According to DFT (PBEsol), a neutral In antisite on the Sb site (next to 4 In) in GaIn2Sb3 (space group No. 156) (24 atoms/cell) has a density of states within about 0.4 eV of the Fermi energy of 0.201 states/eV per atom. At the MS2 level, Au (space group Fm-3m) (remark: doubtful) shows a density of states within about 0.4 eV of the Fermi energy of 0.254 states/eV per atom. According to DFT (PBEsol), W on the Nb site in Hf2N6NbZr3 (space group No. 156) (substitution level 1/4) has a density of states within about 0.4 eV of the Fermi energy of 0.294 states/eV per atom. At the DFT (PBE) level, a neutral Sb vacancy defect (next to 1 B and 3 Ga) in BGaSb2 (space group No. 160) (28 atoms/cell) shows a density of states within about 0.4 eV of the Fermi energy of 0.173 states/eV per atom.